Calculated properties

| Crystal | Symmetry | Case | Theory | Remark | Result |
|---|---|---|---|---|---|
| wurtzite AlN | - | hydrogen–magnesium complex (H$_{\mathrm{i}}$–Mg$_{\mathrm{Al}}$), charge +1, spin 1/2, about Cs symmetry, nucleus: N with 3 Al at 1.85 to 1.88 Å and 1 Mg at 1.98 Å, 3.29 Å from the atom with the most spin, mean of 2 alike | r2SCAN on HSE06 geometries | - | ¹⁴N NQCC 0.56 MHz; Voronoi spin population of the atom 0.070 electrons |
| hexagonal BN | - | substitutional magnesium impurity at the boron site (Mg$_{\mathrm{B}}$), at the measured lattice, charge 0, spin 1/2, about C1 symmetry, nucleus: N with 3 B at 1.44 to 1.45 Å, 2.4 Å from the atom with the most spin, mean of 2 alike | r2SCAN on HSE06 geometries | the sign means little, as η is near 1 | ¹⁴N NQCC -0.19 MHz |
| wurtzite GaN | P6$_3$mc, #186 | vacancy–cadmium complex (V$_{\mathrm{N}}$–Cd$_{\mathrm{Ga}}$), charge +1, spin 1/2, about Cs symmetry, nucleus: N with 4 Ga at 1.90 to 1.97 Å, 3.65 Å from the atom with the most spin, mean of 2 alike | r2SCAN on HSE06 geometries | this charge is never the stable one | ¹⁴N NQCC 0.69 MHz; Voronoi spin population of the atom 0.031 electrons |